Simulation summary

triclinic AuIn3O6 (P-1, triclinic), T = 600 K; r2SCAN meta-GGA; third-order force as a percentage of the second-order force for classical thermal displacements: 21; four-phonon percentage of the total scattering rate of heat-carrying phonons: 14; coherences' conductivity κ_C as a percentage of total lattice thermal conductivity: 13
AgGa2AsSe2 (I-4m2); r2SCAN+rVV10; E_above_hull: 24 meV per atom; cohesive energy per atom: 3.42 eV per atom; density: 5.57 g/cc
tetragonal CsRbCa2Bi2 (P4mm, tetragonal), T = 300 K; r2SCAN+rVV10; κ-weighted median phonon group velocity for transport along the most conductive direction: 1.2 km s⁻¹; median τ of heat-carrying phonons along the κ_max direction: 12 ps
CaZn3O4 (Amm2); r2SCAN meta-GGA (remark: has imaginary modes); ε_∞: 4.17; real part of the refractive index: 2.04; Δn: 0.055; normal-incidence reflectance below the band gap: 0.117; electronic contribution to the polarizability: 12.3 Å³ per formula unit; frequency of the highest polar LO mode: 623 1/cm